First-principles data

We ran PET-OMat-S (machine-learned potential) on CrFe5Pd2 in I4/mmm, no. 139 and found that its C44 is 72.23 GPa, its ν (Hill average) is 0.341, its polycrystalline P-wave velocity is 4.737 km/s, its aggregate shear-wave velocity VS is 2.326 km/s and its θD^el is 332.9 K.
We ran r2SCAN on Pt8Al in I4/mmm, no. 139 (-1% uniaxial strain along [001]) and found that its N(E) within ~0.2 eV of EF is 0.863 states/eV per atom, its strain-induced change in total energy is 0.586 meV atom⁻¹ and its σ (uniaxial, tension positive) is -1.337 GPa.